Calculated properties

PBEsol on r²SCAN geometries gives Ga_Ru substitutional defect in amorphous Ru₃₇Ta₃₇N₂₆ (mean of the per-site values) (remark: not checked against measurements; a learned potential made the glass; only 2 sites gave a value) a substitution energy with bulk Ga and bulk Ru as reference states of -0.32 eV.
rev-vdW-DF2 gives one Nb dopant at a first-layer Pt lattice site of the Pt(111) slab (remark: this method missed its lab check on pure metals) a substitutional energy of Nb at the Pt site (μ_Nb and μ_Pt from the pure solids) of -2.45 eV and a segregation energy E_seg with respect to the same type of site at a depth of 4.6 Å (negative if this site is favoured) of 0.95 eV.
BEEF-vdW on rescaled rev-vdW-DF2 geometries gives substitutional Nb replacing one N atom at a depth of 2.1 Å beneath the TiN(100) surface (remark: the same calculation in rev-vdW-DF2 missed its lab check on pure metals; metastable, as a structure with a displaced host atom lies over 1 eV lower) a substitution energy E_sub, Nb on N site, μ_Nb = μ(bulk Nb), μ_N = μ(NH₃, gas) − 3/2 μ(H₂) of 10.65 eV and a segregation energy E_seg with respect to the same type of site at a depth of 4.3 Å (negative if this site is favoured) of 0.31 eV.
RPBE on r²SCAN geometries predicts that Ti_Ta substitutional defect in amorphous Ta₃₉Al₁₄N₄₇ (mean of the per-site values) (remark: not checked against measurements; a learned potential made the glass) has a substitution energy with bulk Ti and bulk Ta as reference states of -0.92 eV.
r²SCAN+rVV10 on rescaled rev-vdW-DF2 geometries predicts that substitutional Nb at the Si site 2.1 Å below the Sc-terminated ScSi(010) surface (in the c < a < b setting, Nb leaves the lattice site during relaxation) (remark: the same calculation in rev-vdW-DF2 missed its lab check on pure metals; a host atom moved far off its site) has a substitutional energy of Nb at the Si site (μ_Nb and μ_Si from the pure solids) of 3.12 eV and a segregation energy E_seg with respect to the same type of site at a depth of 5.4 Å (negative if this site is favoured) of -0.77 eV.
r²SCAN+rVV10 on rescaled rev-vdW-DF2 geometries predicts that a single Ru-for-Ta substitution 3.3 Å deep in the N-terminated ε-TaN(101̄1) slab (remark: the same calculation in rev-vdW-DF2 missed its lab check on pure metals) has a substitutional energy of Ru at the Ta site (μ_Ru and μ_Ta from the pure solids) of 3.13 eV.
r2SCAN gives Zn on Ir's site in amorphous Ir45Ta55 (mean over sites) (remark: not checked against measurements; a learned potential made the glass; only 2 sites gave a value) a substitution energy with bulk Zn and bulk Ir as reference states of 0.84 eV.
BEEF-vdW on rescaled rev-vdW-DF2 geometries predicts that Nb in place of one Ti atom 0.8 Å below the Si/Ti-terminated TiSi(210) surface (axes b < c < a) (remark: the same calculation in rev-vdW-DF2 missed its lab check on pure metals) has a substitutional energy of Nb at the Ti site (μ_Nb and μ_Ti from the pure solids) of 0.16 eV and a segregation energy E_seg with respect to the same type of site at a depth of 5.1 Å (negative if this site is favoured) of -0.05 eV.
r2SCAN predicts that P_W substitutional defect in amorphous W₅₀Si₂₀N₃₀ (mean of the per-site values) (remark: not checked against measurements; a learned potential made the glass) has a substitution energy with bulk P and bulk W as reference states of 1.25 eV.
RPBE on rescaled rev-vdW-DF2 geometries predicts that Si-terminated hexagonal MoSi₂(101̄1) with one Mo atom 4.6 Å below the surface replaced by H (H at the side of the vacancy, vacancy formation included) (remark: the same calculation in rev-vdW-DF2 missed its lab check on pure metals) has a substitutional formation energy of H on the Mo site relative to ½ H₂(g) and bulk Mo of 3.54 eV.
RPBE on rescaled rev-vdW-DF2 geometries gives substitutional Ru on the Si site 4.6 Å below the Si/Ti-terminated C54-TiSi₂(131) surface (indices refer to a cell with a < b < c) (remark: the same calculation in rev-vdW-DF2 missed its lab check on pure metals) a substitutional energy of Ru at the Si site (μ_Ru and μ_Si from the pure solids) of 1.31 eV.
RPBE on rescaled rev-vdW-DF2 geometries gives substitutional Pt at a lattice site 4.0 Å below the ferromagnetic Ni(111) surface (remark: the same calculation in rev-vdW-DF2 missed its lab check on pure metals) a Pt-on-Ni substitutional formation energy E_form with chemical potentials from the elemental solids (Ni ferromagnetic) of -0.21 eV.
BEEF-vdW on rescaled rev-vdW-DF2 geometries predicts that H substituting for one Al atom at a depth of 4.0 Å in Al-terminated Al₃Ti(110) (H at the side of the vacancy, vacancy formation included) (remark: the same calculation in rev-vdW-DF2 missed its lab check on pure metals) has a substitutional formation energy of H on the Al site relative to ½ H₂(g) and bulk Al of 2.19 eV.
RPBE on rescaled rev-vdW-DF2 geometries gives Ir in place of one Ta atom 2.2 Å below the Ta(110) surface (remark: the same calculation in rev-vdW-DF2 missed its lab check on pure metals) a substitutional energy of Ir at the Ta site (μ_Ir and μ_Ta from the pure solids) of -1.39 eV and a segregation energy E_seg with respect to the same type of site at a depth of 4.6 Å (negative if this site is favoured) of 0.45 eV.
RPBE on rescaled rev-vdW-DF2 geometries gives Cu substituting for one Al atom at a depth of 2.9 Å in Al-terminated NiAl(100) (remark: the same calculation in rev-vdW-DF2 missed its lab check on pure metals; the clean slab may be magnetic) a substitutional energy of Cu at the Al site (μ_Cu and μ_Al from the pure solids) of 0.84 eV.
r²SCAN+rVV10 on rescaled rev-vdW-DF2 geometries gives Zr substituting for one Si atom at a depth of 0.4 Å in Si-terminated TaSi₂(101̄2) (remark: the same calculation in rev-vdW-DF2 missed its lab check on pure metals) a substitutional energy of Zr at the Si site (μ_Zr and μ_Si from the pure solids) of 0.53 eV and a segregation energy E_seg with respect to the same type of site at a depth of 4.2 Å (negative if this site is favoured) of -1.33 eV.
rev-vdW-DF2 gives Pd in place of one Mo atom 1.5 Å below the Si-terminated Mo3Si(110) surface (Pd relaxes off the site) (remark: this method missed its lab check on pure metals) a substitutional energy of Pd at the Mo site (μ_Pd and μ_Mo from the pure solids) of 0.71 eV and a segregation energy E_seg with respect to the same type of site at a depth of 4.1 Å (negative if this site is favoured) of -0.55 eV.
r²SCAN+rVV10 on rescaled rev-vdW-DF2 geometries predicts that Ti in place of one Si atom in the top plane of the Si-terminated ZrSi2(021) surface (axes c < a < b) (remark: the same calculation in rev-vdW-DF2 missed its lab check on pure metals; magnetic, but relaxed without spin) has a substitutional energy of Ti at the Si site (μ_Ti and μ_Si from the pure solids) of 1.71 eV and a segregation energy E_seg with respect to the same type of site at a depth of 5.6 Å (negative if this site is favoured) of 0.65 eV.
RPBE on r²SCAN geometries gives Li_Ta substitutional defect in amorphous TaC (mean of the per-site values) (remark: not checked against measurements; a learned potential made the glass) a substitution energy with bulk Li and bulk Ta as reference states of 1.41 eV.
r2SCAN gives Nb on Ta's site in amorphous Cu50Ta50 (mean over sites) (remark: not checked against measurements; a learned potential made the glass; only 2 sites gave a value) a substitution energy with bulk Nb and bulk Ta as reference states of -0.03 eV.
rev-vdW-DF2 predicts that Nb substituting for one Rh atom 4.5 Å beneath the stepped Rh(211) surface (remark: this method missed its lab check on pure metals) has a substitutional energy of Nb at the Rh site (μ_Nb and μ_Rh from the pure solids) of -1.67 eV.
r2SCAN predicts that La_Ta substitutional defect in amorphous TaB₂ (mean of the per-site values) (remark: not checked against measurements; a learned potential made the glass) has a substitution energy with bulk La and bulk Ta as reference states of 3.05 eV.
RPBE on r²SCAN geometries predicts that K on Ru's site in amorphous Ru46W28N26 (mean over sites) (remark: not checked against measurements; a learned potential made the glass; only 2 sites gave a value) has a substitution energy with bulk K and bulk Ru as reference states of 3.60 eV.
RPBE on r²SCAN geometries predicts that Ge_Ru substitutional defect in amorphous Ru₇₀Ta₃₀ (mean of the per-site values) (remark: not checked against measurements; a learned potential made the glass) has a substitution energy with bulk Ge and bulk Ru as reference states of -0.36 eV.
BEEF-vdW on rescaled rev-vdW-DF2 geometries gives Rh in place of one Si atom 3.1 Å below the Ni-terminated δ-Ni2Si(100) surface (axes b < a < c) (remark: the same calculation in rev-vdW-DF2 missed its lab check on pure metals; the clean slab may be magnetic; a whole plane shifted sideways, so it may depend on the slab's size) a substitutional energy of Rh at the Si site (μ_Rh and μ_Si from the pure solids) of 2.30 eV.
RPBE on rescaled rev-vdW-DF2 geometries gives substitutional Pd on a top-layer Si site of the Ru/Si-terminated CsCl-structure RuSi(110) surface (remark: the same calculation in rev-vdW-DF2 missed its lab check on pure metals) a substitutional energy of Pd at the Si site (μ_Pd and μ_Si from the pure solids) of 1.24 eV and a segregation energy E_seg with respect to the same type of site at a depth of 4.2 Å (negative if this site is favoured) of -1.04 eV.
PBEsol on r²SCAN geometries gives Zn_Zr substitutional defect in amorphous Ru₅₀Zr₅₀ (mean of the per-site values) (remark: not checked against measurements; a learned potential made the glass; only 1 site gave a value) a substitution energy with bulk Zn and bulk Zr as reference states of 1.18 eV.
RPBE on r²SCAN geometries predicts that Sn_Ti substitutional defect in amorphous TiB₂ (mean of the per-site values) (remark: not checked against measurements; a learned potential made the glass) has a substitution energy with bulk Sn and bulk Ti as reference states of 4.16 eV.
RPBE on rescaled rev-vdW-DF2 geometries gives one Nb atom filling a single Co vacancy 4.1 Å beneath the Al/Co-terminated (110) facet of CoAl (remark: the same calculation in rev-vdW-DF2 missed its lab check on pure metals) a Nb-on-Co substitutional formation energy E_form with chemical potentials from the elemental solids (Co ferromagnetic) of 2.53 eV.
r²SCAN+rVV10 on rescaled rev-vdW-DF2 geometries gives palladium substituting for a single rhodium atom 3.3 Å beneath the silicon-terminated (011) surface of RhSi in the MnP structure (indices refer to a cell with b < a < c) (remark: the same calculation in rev-vdW-DF2 missed its lab check on pure metals) a substitutional energy of Pd at the Rh site (μ_Pd and μ_Rh from the pure solids) of 0.46 eV.
RPBE on rescaled rev-vdW-DF2 geometries gives Ag substituting for one Ni atom at a depth of 3.3 Å in Ni/Si-terminated NiSi(010) (indices refer to a cell with b < a < c) (remark: the same calculation in rev-vdW-DF2 missed its lab check on pure metals) an Ag-on-Ni substitutional formation energy E_form with chemical potentials from the elemental solids (Ni ferromagnetic) of 2.32 eV and a segregation energy E_seg with respect to the same type of site at a depth of 5.0 Å (negative if this site is favoured) of -0.04 eV.
PBEsol on r²SCAN geometries predicts that Y on Zr's site in amorphous Ni50Zr50 (mean over sites) (remark: not checked against measurements; a learned potential made the glass; only 2 sites gave a value) has a substitution energy with bulk Y and bulk Zr as reference states of 0.40 eV.